DFT results

With r²SCAN, we obtain for Hf4FeAl (P4/mcc) a principal component of the electric field gradient at the aluminum site of 1.18 ×10²¹ V/m², an EFG asymmetry (Al) of 0.00, an Al quadrupolar coupling constant C_Q (absolute value) of 4.18 MHz and a highest Al NQR frequency of 1.25 MHz.
With r²SCAN, we obtain for PbPdIrO6 (P-31c) a largest on-site spin moment (sphere-integrated) of 0.92 μ_B.
With r²SCAN, we obtain for magnesium thioaluminate (I-4) an energy above the convex hull of 7 meV per atom, a cohesion energy of 4.35 eV atom⁻¹ and a ρ of 2.21 g/cm³.
With r²SCAN+rVV10, we obtain for Ba6AlSb2 (P-62m) (remark: metallic, and in good metals electrons carry most of the heat) a Pugh's ratio B/G of 3.10, a v_l of 2.60 km/s, a v_t of 1.24 km/s, an average sound velocity of 1.39 km/s, a Θ_D of 119 K and a κ_min of 0.23 W/mK.
With r²SCAN, we obtain for Pt2Ge5 (C2/c) a plasma frequency ω_p of 3.40 eV, an rms band velocity at the Fermi level of 5.98 ×10⁵ m/s, a bulk resistivity × electron mean free path of 27.9 ×10⁻¹⁶ Ω m², a minimum plasma energy ħω_p of 2.23 eV, an ω_p,max of 4.19 eV and a ρλ along the most favorable axis of 19.4 ×10⁻¹⁶ Ω m².
With r²SCAN+U, we obtain for rutile cobaltous fluoride a minimum cobalt–fluorine bond distance d_min of 2.02 angstrom.
Calculations on Pd5InSe2 (I4/mmm) with r²SCAN+rVV10 yield a number of electrons in occupied 4p states per Se atom of 4.2 and a barycentre of the filled part of the Se 4p band referenced to the Fermi energy of -3.75 eV.
Calculations on LuCu3S3 (R-3) with r²SCAN yield a normalized first moment of the occupied S 3p projected density of states about the VBM of -4.44 eV.
Calculations on K2Tl3InCl6 (C2/m) with r²SCAN+rVV10 yield an average Bader volume of K of 21.0 Å^3, an average Bader volume of Tl of 32.4 Å^3, an average Bader volume of In of 30.8 Å^3 and an average Bader volume of Cl of 34.6 Å^3.
Calculations on Ca2Rh2Sn (C2/c) with r²SCAN yield a Fermi-level density of states of 0.41 per eV per atom.
With r²SCAN+rVV10, we obtain for Sr2RhAs (P21/m) a Sr 4d partial density of states at the Fermi level per eV per Sr atom of 0.067, a Rh 4d partial density of states at the Fermi level per eV per Rh atom of 0.10, an As 4s partial density of states at the Fermi level per eV per As atom of 0.004 and an As 4p partial density of states at the Fermi level per eV per As atom of 0.082.
Calculations on SrAg5Ga2 (Immm) with r²SCAN yield a Re ε_r at 633 nm wavelength of -15 and an imaginary part of the dielectric constant at a wavelength of 633 nm of 13.
Calculations on FeNiGaAl (F-43m) with r²SCAN yield a volume of 12 Å^3/atom.
With r²SCAN, we obtain for LaPdPtZn2 (Imm2) an imaginary part of the interband dielectric function at 3 eV of 13 and an imaginary part of the interband dielectric function at 5 eV of 5.9.
Calculations on Na3UF8 (I4/mmm) with HSE06 yield a largest absolute integrated magnetization in any U atomic sphere of 0.87 μ_B.
With r²SCAN, we obtain for W5MoCr4 (P4/mmm) a magnetization M of 0.0 μ_B/atom.
Calculations on β-MoB (Cmcm) with r²SCAN yield a B quadrupolar coupling constant C_Q (absolute value) of 0.181 MHz and a highest B NQR frequency of 0.093 MHz.
With r²SCAN+rVV10, we obtain for BaSiP2 (I-42d) a m_e* of 0.47 m_0.
With r²SCAN, we obtain for Sr3Rh2O6 (R-3c) a principal component of the electric field gradient at the strontium site of 5.86 ×10²¹ V/m², an EFG asymmetry (Sr) of 0.97, a Sr quadrupolar coupling constant C_Q (absolute value) of 43.2 MHz, a highest Sr NQR frequency of 6.61 MHz, a principal component of the electric field gradient at the oxygen site of -8.95 ×10²¹ V/m² and an EFG asymmetry (O) of 0.31.
With r²SCAN, we obtain for the 119Sn Mössbauer spectrum of TiFe6Sn6 (P6/mmm) a ⟨δ⟩ relative to CaSnO3 or SnO2 of 1.74 mm/s.
With r²SCAN+U, we obtain for LiPbUCl6 (P-31c) a U magnetic moment of 2.71 μ_B.
With r²SCAN+rVV10, we obtain for Ba2GaTe4 (P2_1/m) a C11 of 43.2 GPa, a C12 of 14.7 GPa, a C13 of 21.7 GPa, a C22 of 78.0 GPa, a C23 of 15.9 GPa and a C33 of 46.5 GPa.
With r²SCAN + spin-orbit coupling, we obtain for Mg2Co3O8 (P6_3mc) an orbital moment of Co for c-axis magnetisation of 0.016 μ_B and a μ_orb of Co (spins ∥ a) of 0.024 μ_B.
Calculations on C18H16BrFO2 (P1) with r²SCAN+rVV10 yield a VB1–VB2 splitting of 0.08 eV.
With r²SCAN, we obtain for Sc2FeIn8 (P4/mmm) a ΔE_f of -0.3 eV atom⁻¹.
Calculations on Y6AlSe4 (Cmcm) with r²SCAN+rVV10 yield a minimum yttrium–selenium bond distance d_min of 2.79 angstrom and a minimum yttrium–aluminum bond distance d_min of 3.00 angstrom.
With r²SCAN+rVV10, we obtain for the 121Sb Mössbauer spectrum of Ba7Al4Sb9 (Pmmn) a ⟨δ⟩ relative to InSb of 0.70 mm/s.
Calculations on CaYMg (I4mm) with r²SCAN yield a magnetization M of 0.0 μ_B/atom.
With r²SCAN, we obtain for YMg3Ag4 (P4/mmm) a number of electrons in occupied 4d states per Y atom of 2.5, a barycentre of the filled part of the Y 4d band referenced to the Fermi energy of -2.03 eV, a number of electrons in occupied 4d states per Ag atom of 9.8 and a barycentre of the filled part of the Ag 4d band referenced to the Fermi energy of -5.27 eV.
With r²SCAN, we obtain for Ce4N2S3 (C2/m) an average Bader charge of Ce of 1.86 e, an average Bader charge of N of -1.66 e and an average Bader charge of S of -1.37 e.
Calculations on Rb2K5Au5O2 (Immm) with r²SCAN yield an average Bader charge of Rb of 0.78 e, an average Bader charge of K of 0.80 e, an average Bader charge of Au of -0.61 e and an average Bader charge of O of -1.24 e.
With r²SCAN, we obtain for EuLuSi4N7 (P6_3mc) a m_e* of 0.47 m_0.